{"formula": "amorphous Ga-Zn oxide (Ga:Zn = 1:5)", "case": "O atom (bonded to 1 Ga and 2 Zn; to 1 Ga and 3 Zn without the defect; 3.82 Å from the defect) at interstitial H (charge +1; as a hydroxyl; nearest metals Zn at 2.3 Å, Zn at 2.4 Å, Zn at 2.5 Å, Zn at 2.7 Å and Zn at 2.7 Å)", "xc": "LAK on r2SCAN geometries", "remark": "such values missed their lab check; a learned potential made the glass; includes a lasting rearrangement of the glass", "¹⁷O NMR quadrupolar coupling parameter C_Q [MHz]": 4.32}
{"formula": "antipolar orthorhombic (Pbca) ZrO2 with Sm on 18.8% of the cation sites and compensating vacancies on 4.69% of the O sites", "case": "stress-free, one quasi-random Zr26Sm6O61 cell", "xc": "DFT-PBEsol", "remark": "not checked against measurements; the polar phase is strongly distorted; a more distorted form of the stress-free antipolar phase is lower", "relative energy with respect to the ferroelectric Pca2_1 phase [meV per formula unit]": 0.1}
{"formula": "Mo(110) with 0.9 Br per nm² on its terrace", "case": "etch step *MoBr2 + *Br → MoBr3(g) (the Mo is an adatom, and takes Br from the terrace), 1.12 nm² cell", "xc": "r2SCAN+rVV10", "remark": "other bonds change too; the open-shell product is less sure", "ZPE correction to the reaction energy with products fully separated [eV]": -0.03}
{"formula": "RuAl (ruthenium aluminide)", "sg": "Pm-3m", "case": "vacancy-mediated aluminum self-diffusion, self-diffusion, rich limits set by the pure elements or spontaneous vacancies, ignoring other compounds", "xc": "PBEsol on r2SCAN geometries", "remark": "the same calculation in r2SCAN missed its lab check; a structure wasn't relaxed in its final electronic state; the vacancy wasn't relaxed in its final electronic state; diffusion in real samples may be far faster", "activation energy of diffusion with equilibrium vacancies, Ru-rich [eV]": 5.72, "activation energy of diffusion with equilibrium vacancies, Al-rich [eV]": 6.98}
{"formula": "Sc impurity replacing Zr at the 180° DW on (010) in the polar o-phase (Pca2_1) of ZrO2", "case": "with the tetragonal pattern kept and the polar layers in register, charge -1, defect at (0, 0, 0) of the non-polar parent's cell, one defect per 54 Å² of wall, wall moving with oxygen staying in its cation tetrahedron", "xc": "r2SCAN on r2SCAN+rVV10 geometries", "remark": "not checked against measurements; the wall slides freely from some places; uncorrected for its images' field, which can attract the wall", "overall DW propagation barrier across the defect site (easier direction) [eV]": 0.225, "overall migration barrier of the domain wall past the defect in the harder direction [eV]": 0.226}
{"formula": "beta-silicon nitride", "sg": "P63/m", "case": "silicon-site boron complexed with nitrogen-site carbon, in its lowest form at each charge", "xc": "DD-r2SCAN", "remark": "not checked against measurements", "relaxation volume for q = +1, EF at the VBM [Å^3]": -2.3, "relaxation volume at charge +1, Fermi level at the bottom of the conduction band [Å^3]": 0.0}
{"formula": "OH-terminated α-cristobalite SiO2(101) with 4.9 single Si-OH groups per nm²", "case": "band of the antisymmetric C-H stretch of CH2 bonded to C and N (mixed with the symmetric C-H stretch of CH3 bonded to C; the higher in wavenumber of 2 such; one mode per cell) at the reacting site after the step O-H* + Hf(NEtMe)4 → O-Hf(NEtMe)3* + HNEtMe, 1.6 nm² cell", "xc": "rev-vdW-DF2", "remark": "the product may have lower forms", "⟨d⟩ of the stretching bonds [Å]": 1.104}
{"formula": "OH-terminated amorphous InGaZnO4 (restructured, HCl uptake of 3.4 molecules nm⁻²)", "case": "1.16 nm² cell", "xc": "RPBE//r2SCAN+rVV10", "remark": "a rebuilt layer, which a real surface needn't reach; one patch of a glass that a learned potential made", "shift of the vacuum level from the unmodified surface, relative to the potential deep in the slab [eV]": 1.25}